{"compound": "(0001)-oriented β-Si₃N₄ with surface concentrations of 6.0 × 10¹⁴ NH₂/cm² and 6.0 × 10¹⁴ NH/cm²", "system": "Fe atom (in C4FeO4; bonded to 4 C, and to N of the surface) of the adsorbed product of the step Fe(CO)5 → Fe(CO)4* + CO, coverage = 0.67/nm2", "method": "r²SCAN ΔSCF on r²SCAN+rVV10 geometries", "remark": "not checked against measurements; the product may have lower forms; less sure for a transition metal in a compound", "initial-state contribution to the Fe 2p3/2 core-level shift relative to Fe bonded to 5 C in gas-phase Fe(CO)₅ [eV]": -2.04}